Simulation summary

Calculations on CaLaMnNbO₆ (Pc) with r²SCAN yield a frequency of the highest optical mode at q = 0 neglecting LO–TO splitting of 713 cm-1, an IR intensity ratio I_max/ΣI of 10 %, an integrated molar absorption coefficient of the strongest IR line of 1141 km/mol per formula unit and a total IR intensity per unit volume of 92.31 km/mol per Å³.
With r²SCAN, we obtain for ScZrRu₂ (Fm3̄m) a frequency of the highest optical mode at q = 0 neglecting LO–TO splitting of 260 cm-1, a minimum optical vibrational frequency of 180 cm-1 and an RMS phonon frequency of 184 cm-1.
Calculations on CsSm₂CuSe₄ (Cmcm) with r2SCAN+rVV10 yield a frequency of the highest optical mode at q = 0 neglecting LO–TO splitting of 205 cm-1.
Calculations on Cu₃VO₆ (Cmc2₁) with r2SCAN+U yield a frequency of the highest optical mode at q = 0 neglecting LO–TO splitting of 961 cm-1, an IR intensity ratio I_max/ΣI of 28 %, an integrated molar absorption coefficient of the strongest IR line of 1903 km/mol per formula unit, a total IR intensity per unit volume of 54.59 km/mol per Å³ and a ν (strongest IR line) of 659 cm-1.
Calculations on Y₃VO₆ (R3̄) with r²SCAN yield a frequency of the highest optical mode at q = 0 neglecting LO–TO splitting of 632 cm-1, an IR intensity ratio I_max/ΣI of 21 %, an integrated molar absorption coefficient of the strongest IR line of 1876 km/mol per formula unit and a total IR intensity per unit volume of 65.11 km/mol per Å³.
Calculations on SrBiFeTiO₆ (R3) with r²SCAN yield a frequency of the highest optical mode at q = 0 neglecting LO–TO splitting of 753 cm-1, an IR intensity ratio I_max/ΣI of 29 %, an integrated molar absorption coefficient of the strongest IR line of 4066 km/mol per formula unit, a total IR intensity per unit volume of 112.54 km/mol per Å³ and a ν (strongest IR line) of 243 cm-1.
Calculations on NiSb₂O₄ (P4₂/mbc) with r2SCAN+U yield a frequency of the highest optical mode at q = 0 neglecting LO–TO splitting of 740 cm-1.
With r²SCAN, we obtain for cementite-type Pd₃P a frequency of the highest optical mode at q = 0 neglecting LO–TO splitting of 407 cm-1 and a minimum optical vibrational frequency of -13 cm-1.
With r²SCAN, we obtain for Ba₃Ti₃O₆(BO₃)₂ (P31m) a frequency of the highest optical mode at q = 0 neglecting LO–TO splitting of 1326 cm-1, a scattering efficiency S of the strongest band at Raman shifts from 120 to 400 cm⁻¹ of 328.6 10⁻⁹ per cm and steradian, an integrated intensity of the strongest Raman peak between 120 and 400 cm⁻¹ relative to the whole spectrum of 11 % and a total Raman scattering efficiency in the 120–400 cm⁻¹ range (excluding LO modes) of 1997.0 10⁻⁹ per cm and steradian.
Calculations on Li₂SrZn₂Ge₂ (R3̄m) with r²SCAN yield a frequency of the highest optical mode at q = 0 neglecting LO–TO splitting of 350 cm-1, a minimum optical vibrational frequency of 69 cm-1 and a ν(Sr) for oscillation in unison with its own images of 99.4 cm-1.
With r²SCAN, we obtain for KLiS (P4/nmm) a frequency of the highest optical mode at q = 0 neglecting LO–TO splitting of 408 cm-1, a scattering efficiency S of the strongest band at Raman shifts from 700 to 1400 cm⁻¹ of 0.0 10⁻⁹ per cm and steradian and a total Raman scattering efficiency in the 700–1400 cm⁻¹ range (excluding LO modes) of 0.0 10⁻⁹ per cm and steradian.
With r²SCAN, we obtain for SrPdAs (P63/mmc) a frequency of the highest optical mode at q = 0 neglecting LO–TO splitting of 222 cm-1, a minimum optical vibrational frequency of 62 cm-1 and a ν(Sr) for oscillation in unison with its own images of 95.6 cm-1.
With r²SCAN, we obtain for Sc₃Zr₂In₃ (Immm) a frequency of the highest optical mode at q = 0 neglecting LO–TO splitting of 239 cm-1, a minimum optical vibrational frequency of 78 cm-1 and an RMS phonon frequency of 153 cm-1.
Calculations on Cu₅O₂(AsO₄)₂ (P1̄) with r2SCAN+U yield a frequency of the highest optical mode at q = 0 neglecting LO–TO splitting of 836 cm-1, an IR intensity ratio I_max/ΣI of 15 %, an integrated molar absorption coefficient of the strongest IR line of 1390 km/mol per formula unit and a total IR intensity per unit volume of 47.97 km/mol per Å³.
With r²SCAN, we obtain for Ba₃Sc₄O₉ (R3̄m) a frequency of the highest optical mode at q = 0 neglecting LO–TO splitting of 728 cm-1.
With r2SCAN+U, we obtain for rhombohedral BFO (R3c) a frequency of the highest optical mode at q = 0 neglecting LO–TO splitting of 654 cm-1. In experiments on BiFeO3 (R3c), the highest zone-centre phonon is 598.84 cm⁻¹ (R3c, E mode, highest Raman-active mode).